Crystal	Case	Method	Remark	E_seg relative to a substitutional site in bulk CuAl2 (negative if bound) [eV]
Co_Al substitutional defect at the (112) symmetric [1-10]-tilt grain boundary in θ-CuAl2	solute on the most highly compressed Al site, 0.83 nm² of boundary per solute atom	r²SCAN	not checked against measurements; a lower, rearranged form isn't counted	-0.90